First-principles data

rhombohedral Bi₂Se₃ (space group #166), point defect Fe_Bi, μ_i = μ_i(pure element) for every species / rev-vdW-DF2 with HSE06 band edges (remark: not checked against measurements) / formation energy with Fermi level in mid gap 1.05 eV / most stable charge with Fermi level in mid gap 0.00 e
rhombohedral BaTiO₃, point defect Niᵢ, μ_i = μ_i(pure element) for every species / rev-vdW-DF2 with HSE06 band edges (remark: a lower state may be missing; not checked against measurements) / formation energy with Fermi level in mid gap 2.08 eV / most stable charge with Fermi level in mid gap 2 e
Y₃Al₅O₁₂ garnet, point defect Sr_Al, at the 16a Wyckoff position, CN = 6 (O), d_avg = 1.92 Å, Δμ_i = 0 for all exchanged species, referenced to the pure elements / r2SCAN with HSE06 band edges (remark: not converged with the cell's size; not checked against measurements) / formation energy with Fermi level in mid gap 3.96 eV / most stable charge with Fermi level in mid gap -1 e
As2Se3 (space group C2/m), interstitial Pd, with the pure elements as reservoirs / rev-vdW-DF2 with HSE06 band edges (remark: a lower state may be missing; not checked against measurements) / formation energy with Fermi level in mid gap 0.59 eV / most stable charge with Fermi level in mid gap 1 e
MgZnSe₂ (space group #115), point defect Re_Zn, ordered alloy, elemental reference states for all atomic chemical potentials / hybrid DFT (HSE06) (remark: a hybrid suits this metal reservoir poorly; not checked against measurements) / formation energy with Fermi level in mid gap 4.47 eV / most stable charge with Fermi level in mid gap 0.00 e / formation energy with Fermi level at valence band top (charge +3) 2.07 eV / formation energy with Fermi level at valence band top (charge +2) 2.23 eV / formation energy with Fermi level at valence band top (charge +1) 3.06 eV / formation energy with Fermi level at valence band top (charge 0) 4.47 eV
luzonite Ga3AlAs4 (space group P-43m), interstitial Cu, an ordered alloy, with the pure elements as reservoirs / rev-vdW-DF2 with HSE06 band edges (remark: a lower state may be missing; not checked against measurements) / formation energy with Fermi level in mid gap 1.59 eV / most stable charge with Fermi level in mid gap 1 e
Al₇BN₈ (space group #8), point defect Pb_B, ordered alloy, elemental reference states for all atomic chemical potentials / r2SCAN with HSE06 band edges (remark: not converged with the cell's size; not checked against measurements) / formation energy with Fermi level in mid gap 3.36 eV / most stable charge with Fermi level in mid gap 1 e
galena (PbS), point defect I_S, μ_i = μ_i(pure element) for every species / rev-vdW-DF2 with HSE06 band edges (remark: not checked against measurements) / formation energy with Fermi level in mid gap 0.74 eV / most stable charge with Fermi level in mid gap 1 e
Mg3CdTe4 (space group P-43m), Zn on Mg's site, an ordered alloy, with the pure elements as reservoirs / rev-vdW-DF2 with HSE06 band edges (remark: not checked against measurements) / formation energy with Fermi level in mid gap 0.95 eV / most stable charge with Fermi level in mid gap 0.00 e
InAl₃As₄ (space group #215), point defect Ir_In, ordered alloy, elemental reference states for all atomic chemical potentials / hybrid DFT (HSE06) (remark: a hybrid suits this metal reservoir poorly; not checked against measurements) / formation energy with Fermi level in mid gap 2.37 eV / most stable charge with Fermi level in mid gap 0.00 e / formation energy with Fermi level at valence band top (charge +2) 1.41 eV / formation energy with Fermi level at valence band top (charge +1) 1.60 eV / formation energy with Fermi level at valence band top (charge 0) 2.37 eV / formation energy with Fermi level at valence band top (charge -1) 3.50 eV
HfZrO₄ (space group #4), point defect Pt_Zr, ordered alloy, elemental reference states for all atomic chemical potentials / rev-vdW-DF2 with HSE06 band edges (remark: not checked against measurements) / formation energy with Fermi level in mid gap 10.19 eV / most stable charge with Fermi level in mid gap -1 e
cubic La₂O₃ (space group #206), point defect Nb_La, Wyckoff 24d, CN = 6 (O), d_avg = 2.45 Å, μ_i = μ_i(elemental phase) / hybrid DFT (HSE06) (remark: a hybrid suits this metal reservoir poorly; not checked against measurements) / formation energy with Fermi level in mid gap 1.11 eV / most stable charge with Fermi level in mid gap 2 e / formation energy with Fermi level at valence band top (charge +2) -3.83 eV / formation energy with Fermi level at valence band top (charge +1) 0.12 eV / formation energy with Fermi level at valence band top (charge 0) 4.18 eV / formation energy with Fermi level at valence band top (charge -1) 8.74 eV